Compound; System; Theory; Remark; Result
reaction EtCpH* → (EtCp)* + H* on Si-terminated NiSi2(111) precovered with 13.0 Si per nm²; 1.15 nm² cell, EtCpH: 1-ethylcyclopentadiene; optB88-vdW//rev-vdW-DF2; "the same calculation in rev-vdW-DF2 missed its lab check on clean surfaces' barriers; the surface itself rearranges; the layer rearranges into a higher form than its reference, and a lower one may exist; the barrier may be too high, as the path starts above the reactants' lowest state"; reverse activation barrier from the separately adsorbed products 1.20 eV
Si3H8* → SiH3SiHSiH3* + H* step on Co/Si-terminated CoSi(100) carrying 1.3 preadsorbed N,N'-diisopropylacetamidinate (iPr-amd) ligands per nm²; 1.56 nm² cell, iPr-amd: N,N'-diisopropylacetamidinate; optB88-vdW//rev-vdW-DF2; the same calculation in rev-vdW-DF2 missed its lab check on clean surfaces' barriers; "reverse activation barrier from the separately adsorbed products 0.06 eV; transition-state energy referenced to the vapour-phase reactant -2.68 eV"
reaction Mo((CH3)3CN)2(N(CH3)2)2* → Mo((CH3)3CN)2(CH3NCH2)(N(CH3)2)* + H* on Mo(110) precovered with 4.6 CN per nm²; cell cross-section 1.75 nm^2; r2SCAN+rVV10//rev-vdW-DF2; "the same calculation in rev-vdW-DF2 missed its lab check on clean surfaces' barriers; the layer rearranges into a higher form than its reference, and a lower one may exist; the surface itself rearranges"; reverse activation barrier from the separately adsorbed products 1.22 eV
the reaction Ru(dmbd)* → Ru(CH3C(CH)C(CH2)CH3)* + H* on Ru/Si-terminated CsCl-type RuSi(110) precovered with 14.4 Si per nm²; 0.97 nm² cell, dmbd: 2,3-dimethylbutadiene; r2SCAN+rVV10//rev-vdW-DF2; "the same calculation in rev-vdW-DF2 missed its lab check on clean surfaces' barriers; the surface itself rearranges; an adsorbed state may be short-lived; the barrier may be too high, as the path starts above the reactants' lowest state; the layer rearranges into a higher form than its reference, and a lower one may exist; the barrier may be too low, as DFT didn't follow the whole path"; reverse activation barrier from the separately adsorbed products 1.39 eV